At the HSE06 level, MgNa<sub>2</sub>SiO<sub>4</sub> [Pc] shows a high-frequency dielectric constant of 2.34, a lowest optical phonon frequency at Γ of 118 1/cm and a highest zone-centre vibrational frequency including the LO shift of 1003 1/cm. According to r2SCAN, lutetium copper sulfide (LuCuS<sub>2</sub>) [P3m1] has a phononic thermal conductivity κ<sub>ph</sub> parallel to the crystallographic a axis at 300 K from the BTE at the r2SCAN level of 5.99 W/(m K), a BTE-calculated b-direction phonon thermal conductivity κ<sub>ph</sub> at 300 K in r2SCAN of 5.99 W/(m K), a r2SCAN BTE lattice thermal conductivity along c at 300 K of 4.44 W/(m K), a cutoff MFP giving half of the total lattice thermal conductivity at 300 K by the BTE with the r2SCAN meta-GGA of 74.0 nm, a directionally averaged lattice thermal conductivity κ<sub>l</sub> at 300 K for a monoisotopic composition (Peierls–Boltzmann equation, r2SCAN) of 5.49 W/(m K) and a 4ph scattering rate Γ<sub>4ph</sub> normalised by the total rate for heat-carrying modes at 300 K (BTE with r2SCAN force constants) of 16.0 %. According to r2SCAN, the (010) surface of barium lanthanum gallium oxide (BaLaGaO<sub>4</sub>) [P2<sub>1</sub>2<sub>1</sub>2<sub>1</sub>] has a surface energy γ of 1.1 J m⁻². According to r2SCAN, copper magnesium oxide (CuMg<sub>3</sub>O<sub>4</sub>) [I4/mcm] has a compression modulus of 166 GPa. According to r2SCAN, quasi-harmonic to first order, lanthanum hafnium nitride (LaHf<sub>3</sub>N<sub>4</sub>) [P6<sub>3</sub>/mmc] has an average linear CTE at 300 K (r2SCAN) of 7.0 ppm/K, a mean α<sub>L</sub> (r²SCAN, 300–1000 K) of 7.96 ppm/K, a thermodynamic Gruneisen parameter γ<sub>th</sub> at T = 300 K from the r2SCAN meta-GGA of 1.68 and an isochoric temperature derivative of pressure at 300 K from r2SCAN of 4.42 MPa/K. According to r2SCAN, γ-Rh<sub>2</sub>SrAs<sub>2</sub>(001) surface has a surface energy γ of 0.7 J m⁻². According to an optimally tuned hybrid (PBE-based, with a spin-orbit correction), PbBi2Nb2O9 [I4/mmm] has a theoretical band gap indirectness (E<sub>dir</sub> − E<sub>g</sub>) from the optimally tuned hybrid of 1.15 eV. According to r2SCAN with independent particles and HSE06's gap, where absorption reaches 1 per μm, CsSb<sub>2</sub>S<sub>4</sub> [P-1] (remark: by direct transitions alone, 0.59 eV above the indirect gap) has an absorption onset (α = 1 μm⁻¹) of 2.33 eV. At the linear response in PBEsol level, La<sub>2</sub>Au<sub>3</sub>In<sub>5</sub> intermetallic [Cmc2<sub>1</sub>] shows an electron-phonon coupling constant λ of 0.46. According to r2SCAN+rVV10, strontium aluminum niobium oxide (Sr<sub>2</sub>AlNbO<sub>6</sub>) [Fm-3m] has a density of 5.54 g/cm3, an energy above the lowest-energy combination of other phases of -67 meV per atom and a crystal binding energy relative to isolated atoms of 6.52 eV per atom. According to r2SCAN, V<sub>3</sub>Mo intermetallic [Fm-3m] has a formation enthalpy of -0.1 eV per atom. At the r2SCAN level, calcium palladium silicide (CaPd<sub>4</sub>Si<sub>3</sub>) [P4/mmm] shows a shear modulus of 41 GPa and a Young's modulus (Y) of 111 GPa. At the r2SCAN+rVV10 level, Ba<sub>4</sub>GaSn<sub>3</sub> intermetallic [Pmm2] shows an atomic volume of 38 A^3/atom. According to r2SCAN, Ag2ZnSiSe4 [I-4] has a phononic thermal conductivity κ<sub>ph</sub> parallel to the crystallographic a axis at 300 K from the BTE at the r2SCAN level of 0.60 W/(m K), a BTE-calculated b-direction phonon thermal conductivity κ<sub>ph</sub> at 300 K in r2SCAN of 0.60 W/(m K), a r2SCAN BTE lattice thermal conductivity along c at 300 K of 0.45 W/(m K), a cutoff MFP giving half of the total lattice thermal conductivity at 300 K by the BTE with the r2SCAN meta-GGA of 4.5 nm, a directionally averaged lattice thermal conductivity κ<sub>l</sub> at 300 K for a monoisotopic composition (Peierls–Boltzmann equation, r2SCAN) of 0.56 W/(m K) and a 4ph scattering rate Γ<sub>4ph</sub> normalised by the total rate for heat-carrying modes at 300 K (BTE with r2SCAN force constants) of 32.8 %. At the r2SCAN level, SrRhCd intermetallic [P2<sub>1</sub>/c] shows a magnetic moment per atom of 0.0 Bohr magnetons per atom. At the G₀W₀@r2SCAN, with spin-orbit coupling where it matters, at 300 K level, monoclinic NbAlO<sub>4</sub> shows a conduction-band density of states mass from G₀W₀ of 3.84 m_e.